DFT results

## silanol-terminated SiO2 (α-cristobalite, (101) face) with 4.9 single ≡Si–OH sites per nm², C atom (in a molecule with no bond to the surface; bonded to 3 H and C; one of 6 alike) of intact adsorbed SiH2(NHtBu)2, coverage 0.61 per nm²
HSE06 ΔSCF on r²SCAN+rVV10 geometries results
remark: not checked against measurements
core-level C 1s binding-energy shift (relative to C bonded to 3 H and C in gaseous SiH2(NHtBu)2): 0.24 eV

## tetragonal CuAl2 (space group #140), H trapped at a vacancy of Al, H next to 2 Al
PBEsol on rescaled r²SCAN geometries results
remark: not checked against measurements
binding energy of interstitial H to the vacancy (positive if they attract, without zero-point energy): 0.23 eV
binding energy of interstitial H to the vacancy (positive if they attract, with zero-point energy from r2SCAN): 0.23 eV